{"formula": "CaSb2 (calcium diantimonide)", "sg": "Pnma", "xc": "r2SCAN+rVV10", "nearest neighbours (Sb–Sb) [Å]": 2.90, "nearest neighbours (Ca–Sb) [Å]": 3.29}